{"compound": "AlSi2P", "space_group": "R3m", "method": "r²SCAN+rVV10", "total magnetic moment per atom [μ_B/atom]": 0.00}
{"compound": "Li2BeZnAs2", "space_group": "I-42d", "method": "r²SCAN", "total magnetic moment per atom [μ_B/atom]": 0.00}
{"compound": "TlLiTe2", "space_group": "I-42d", "method": "r²SCAN", "total magnetic moment per atom [μ_B/atom]": 0.00}
{"compound": "Ba2Pt3O8", "space_group": "R-3m", "method": "HSE06", "total magnetic moment per atom [μ_B/atom]": 0.00}
{"compound": "Ga5Co6Fe", "space_group": "Cmmm", "method": "r²SCAN", "total magnetic moment per atom [μ_B/atom]": 0.00}
{"compound": "In5As3P2", "space_group": "R3m", "method": "r²SCAN+rVV10", "total magnetic moment per atom [μ_B/atom]": 0.00}
{"compound": "orthorhombic perovskite CeBaO3", "space_group": "Pnma", "method": "r²SCAN", "total magnetic moment per atom [μ_B/atom]": 0.00}
{"compound": "AcSbTe", "space_group": "P4/nmm", "method": "r²SCAN+rVV10", "total magnetic moment per atom [μ_B/atom]": 0.00}
{"compound": "PdLi2", "space_group": "R-3m", "method": "rev-vdW-DF2", "total magnetic moment per atom [μ_B/atom]": 0.00}
{"compound": "Mo2TaLa2TlO12", "space_group": "P-1", "method": "r²SCAN", "total magnetic moment per atom [μ_B/atom]": 0.00}
{"compound": "VNbO2", "space_group": "R-3m", "method": "r²SCAN", "total magnetic moment per atom [μ_B/atom]": 0.09}
{"compound": "Bi2GeSe4", "space_group": "Cm", "method": "r²SCAN+D4", "total magnetic moment per atom [μ_B/atom]": 0.00}
{"compound": "CrCuSe2", "space_group": "R3m", "method": "r²SCAN+rVV10", "total magnetic moment per atom [μ_B/atom]": 0.00}
{"compound": "BeZn3Si4N8", "space_group": "P21", "method": "HSE06", "total magnetic moment per atom [μ_B/atom]": 0.00}
{"compound": "BeCu6Se2", "space_group": "P-4m2", "method": "PBEsol", "total magnetic moment per atom [μ_B/atom]": 0.00}
{"compound": "Zr2Rh", "space_group": "I4/mmm", "method": "PBEsol", "total magnetic moment per atom [μ_B/atom]": 0.00}
{"compound": "Mn2Bi2O7", "space_group": "I-42d", "method": "r²SCAN+U", "total magnetic moment per atom [μ_B/atom]": 0.00}
{"compound": "Al2MgTe4", "space_group": "R-3m", "method": "r²SCAN+rVV10", "total magnetic moment per atom [μ_B/atom]": 0.00}
{"compound": "WNd2O6", "space_group": "P2/c", "method": "r²SCAN+U", "remark": "4f moments left out", "total magnetic moment per atom [μ_B/atom]": 0.00}
{"compound": "BaB6O10", "space_group": "P21", "method": "r²SCAN", "total magnetic moment per atom [μ_B/atom]": 0.00}
{"compound": "Pt3BaSi", "space_group": "P4mm", "method": "PBEsol", "total magnetic moment per atom [μ_B/atom]": 0.00}
{"compound": "diaspore (AlO(OH))", "space_group": "Pnma", "method": "r²SCAN", "total magnetic moment per atom [μ_B/atom]": 0.00}
{"compound": "La8Sn4O3", "space_group": "P4mm", "method": "r²SCAN", "remark": "the magnetic order is undecided", "total magnetic moment per atom [μ_B/atom]": 0.08}
{"compound": "BiAgSe2", "space_group": "Fd-3m", "method": "r²SCAN+rVV10", "total magnetic moment per atom [μ_B/atom]": 0.00}